DFT results

RbKAuAs in Ama2, No. 40 by OFR2 (remark: doubtful) → hole mass (harmonic mean over directions) 1.834 m_e
Sn3Ge3Se3STe2 in Cm, No. 8 by r2SCAN → hole mass (harmonic mean over directions) 0.141 m_e, shear modulus (Hill average) 18.50 GPa, Young's modulus (Hill average) 46.21 GPa, highest zone-centre vibration of the computed cell 243.0 cm⁻¹, Poisson's ratio (Hill average) 0.249, longitudinal speed of sound in a polycrystal 3.153 km/s
HgGaAlTe2SSe in P1, No. 1 by optB86b-vdW → hole mass (harmonic mean over directions) 0.273 m_e
Ba3GeS3O2 in Cmm2 by mBEEF (remark: doubtful) → hole mass (harmonic mean over directions) 0.788 m_e
Na8SF6 in R-3, No. 148 by LDA+U (remark: doubtful) → hole mass (harmonic mean over directions) 7.180 m_e
MoWO6 in P4/n, No. 85 by rev-vdW-DF2 (remark: doubtful) → hole mass (harmonic mean over directions) 1.868 m_e
MgGeN2 in I-42d, No. 122 by LDA → hole mass (harmonic mean over directions) 0.564 m_e, shear modulus (Hill average) 82.51 GPa, Young's modulus (Hill average) 212.7 GPa, elastic constant C11 257.0 GPa, elastic constant C12 112.2 GPa, elastic constant C13 146.9 GPa
HgAlSI in P3m1, No. 156 by r2SCAN → hole mass (harmonic mean over directions) 0.592 m_e
Zn2GaAl3O8 in R-3m, No. 166 by LDA (remark: doubtful) → hole mass (harmonic mean over directions) 1.322 m_e
LiNaNb2S6 in Pmm2, No. 25 by PBEsol (remark: doubtful: the gap is so narrow that the bands may be inverted) → hole mass (harmonic mean over directions) 0.999 m_e
Rb2AcBiS4 in P2/m by mTASK → hole mass (harmonic mean over directions) 0.961 m_e
Ca4O4BrCl3 in Cm, No. 8 by r2SCAN+D3(BJ) → hole mass (harmonic mean over directions) 2.522 m_e, highest zone-centre vibration of the computed cell 896.4 cm⁻¹, energy of mixing from CaOCl and CaOBr in the C2/m structure 0.869 meV/atom
Ca2AuO2Cl in R-3m, No. 166 by r2SCAN (remark: doubtful) → hole mass (harmonic mean over directions) 7.508 m_e
AsS5F in P1, No. 1 by BEEF-vdW (remark: doubtful: it relaxed to a cell whose proportions differ from the given one's by over 8%) → hole mass (harmonic mean over directions) 0.681 m_e
YGaAl2N4 in Pmm2, No. 25 by optB88-vdW → hole mass (harmonic mean over directions) 1.721 m_e
TiSiO4 in F-43m, No. 216 by LDA (remark: doubtful) → hole mass (harmonic mean over directions) 1.603 m_e
Ba4MgTe5 in I4/mmm, No. 139 by PBEsol → hole mass (harmonic mean over directions) 0.435 m_e, shear modulus (Hill average) 17.64 GPa, Young's modulus (Hill average) 44.85 GPa, elastic constant C11 54.29 GPa, elastic constant C12 31.43 GPa
SrZnSb in C2/m by PBEsol → hole mass (harmonic mean over directions) 0.290 m_e, shear modulus (Hill average) 19.44 GPa, Young's modulus (Hill average) 50.44 GPa, Poisson's ratio (Hill average) 0.297, longitudinal speed of sound in a polycrystal 3.557 km/s
BaTaNbF6 in P312 by optPBE-vdW (remark: doubtful) → hole mass (harmonic mean over directions) 0.264 m_e
Rb2HfBr4I2 in C2/m by mTASK (remark: doubtful) → hole mass (harmonic mean over directions) 3.390 m_e
Cd2HgSeTe2 in Cm, No. 8 by LAK → hole mass (harmonic mean over directions) 0.150 m_e
CuCNSe in R3m, No. 160 by r2SCAN → hole mass (harmonic mean over directions) 0.532 m_e
Li2InAlSe2S2 in C2 by r2SCAN+D3(BJ)-ATM → hole mass (harmonic mean over directions) 1.297 m_e, energy of mixing from Li2InAlSe4 and Li2InAlS4 in the I-42m structure 2.143 meV/atom
KGeP in P63mc by TASK → hole mass (harmonic mean over directions) 0.701 m_e
PtSeO4 in I-4 by r2SCAN → hole mass (harmonic mean over directions) 2.829 m_e
MgCdHg2Se4 in Pm, No. 6 by r2SCAN → hole mass (harmonic mean over directions) 0.211 m_e
In4Al4PAs7 in R3m, No. 160 by PBEsol → hole mass (harmonic mean over directions) 0.153 m_e
In3Al4Sb7 in R3m, No. 160 by vdW-DF-C09 → hole mass (harmonic mean over directions) 0.096 m_e
Cs4TeSeS4 in Cm, No. 8 by HSE06 → hole mass (harmonic mean over directions) 4.498 m_e, energy of mixing from Cs2SeS2 and Cs2TeS2 in the Cmc21 structure 0.296 meV/atom
CsAcOSe in R3m, No. 160 by AM05 → hole mass (harmonic mean over directions) 0.999 m_e
FrCsAt2 in P4/mmm by HLE17 (remark: doubtful) → hole mass (harmonic mean over directions) 1.225 m_e
CaBaTi2O6 in Amm2 by MN15-L (remark: doubtful) → hole mass (harmonic mean over directions) 1.274 m_e